orthorhombic LISe; the Wannier-Mott model (on r2SCAN's masses and permittivity); radius of the exciton by the Wannier-Mott model: 15.9 Å; binding energy of the exciton by the Wannier-Mott model: 0.085 eV
Ba2HfO4 (space group I4/mmm); r2SCAN; density: 7.34 g/cm³; energy above competing phases: -10 meV/atom; cohesive energy: 6.54 eV/atom